DFT results

A Zn atom (bonded to 4 O; 3.70 Å from the defect) at interstitial H (charge -1; as a hydroxyl; nearest metals Zn at 2.4 Å, Zn at 2.5 Å, Zn at 2.5 Å, Zn at 2.6 Å and Ga at 2.8 Å) in amorphous Ga-Zn-O with Ga:Zn = 1:5 was studied in r²SCAN (remark: such values missed their lab check; a learned potential made the glass; metals trap two of the electrons, and in HSE06 such forms are almost never as stable as charge +1; includes a lasting rearrangement of the glass), where its ⁶⁷Zn NQCC (C_Q) equals 15.6 MHz and its EFG asymmetry parameter η equals 0.52.